Computed values

Calculations on gaseous NbBr3 (name: niobium tribromide) with ωB97M-V//ωB97X-D3(BJ) (remark: the singlet is spin-contaminated, so the true gap is probably about twice this) yield an electronic energy of the singlet relative to the triplet of 0.20 eV.
With PBE0-D3(BJ)//ωB97X-D3(BJ), we obtain for gaseous TiI2 (name: titanium diiodide) (remark: the singlet is spin-contaminated, so the true gap is probably about twice this) an electronic energy of the singlet relative to the triplet of 0.42 eV.
With PBE0-D3(BJ)//ωB97X-D3(BJ), we obtain for gaseous IrF(NH2)⁺ (triplet, cation of: amidofluoroiridium) (remark: the singlet is spin-contaminated, so the true gap is probably about twice this) an electronic energy of the singlet relative to the triplet of 0.25 eV.
With B2GP-PLYP-D3(BJ)//ωB97X-D3(BJ), we obtain for gaseous Ni(OMe)⁻ (triplet, anion of: methoxonickel) (remark: the singlet is spin-contaminated, so the true gap is probably about twice this; a ground state's spin is unsure) an electronic energy of the singlet relative to the triplet of -0.29 eV.
Calculations on gaseous ReOF2⁺ (triplet, cation of: difluorooxorhenium) with r²SCAN-D4//ωB97X-D3(BJ) (remark: the singlet is spin-contaminated, so the true gap may differ much; a ground state's spin is unsure) yield an electronic energy of the singlet relative to the triplet of 0.03 eV.
With ωB97M-V//ωB97X-D3(BJ), we obtain for gaseous CuF(NH2)⁺ (triplet, cation of: amidofluorocopper) (remark: the singlet is spin-contaminated, so the true gap is probably about twice this; a ground state's spin is unsure) an electronic energy of the singlet relative to the triplet of 0.03 eV.
Calculations on gaseous ReBr4⁺ (triplet, cation of: rhenium tetrabromide) with ωB97M-V//ωB97X-D3(BJ) (remark: the singlet is spin-contaminated, so the true gap is probably about twice this) yield an electronic energy of the singlet relative to the triplet of 0.26 eV.
Calculations on gaseous TaH (name: tantalum monohydride) with B2GP-PLYP-D3(BJ)//ωB97X-D3(BJ) (remark: the singlet is spin-contaminated, so the true gap is probably about twice this; a ground state's spin is unsure) yield an electronic energy of the singlet relative to the triplet of 0.34 eV.
With PBE0-D3(BJ)//ωB97X-D3(BJ), we obtain for gaseous WHF4⁻ (triplet, anion of: tetrafluorohydridotungsten) (remark: the singlet is spin-contaminated, so the true gap is probably about twice this) an electronic energy of the singlet relative to the triplet of 0.40 eV.
With B2GP-PLYP-D3(BJ)//ωB97X-D3(BJ), we obtain for gaseous WF2(NH2)⁻ (triplet, anion of: amidodifluorotungsten) (remark: the singlet is spin-contaminated, so the true gap may differ much; spin-contaminated) an electronic energy of the singlet relative to the triplet of 0.20 eV.
Calculations on gaseous WCl3⁺ (triplet, cation of: tungsten trichloride) with r²SCAN-D4//ωB97X-D3(BJ) (remark: the singlet is spin-contaminated, so the true gap may differ much; a ground state's spin is unsure) yield an electronic energy of the singlet relative to the triplet of 0.04 eV.
Calculations on gaseous OsCp⁻ (triplet, anion of: (cyclopentadienyl)osmium) with B2GP-PLYP-D3(BJ)//ωB97X-D3(BJ) (remark: the singlet is spin-contaminated, so the true gap is probably about twice this; a ground state's spin is unsure) yield an electronic energy of the singlet relative to the triplet of 0.12 eV.